Simulation summary

InPS<sub>2</sub>Te<sub>2</sub> (No. 5), -1% biaxial strain in the (001) plane by PBE+D3(BJ) -> strain energy E<sub>s</sub> 0.635 meV per atom, mean in-plane stress σ<sub>∥</sub> (positive = tensile) -0.327 GPa
CdCl<sub>2</sub> (No. 166), +1.5% biaxial strain in the (0001) plane by LDA -> strain energy E<sub>s</sub> 2.240 meV per atom, mean in-plane stress σ<sub>∥</sub> (positive = tensile) 1.011 GPa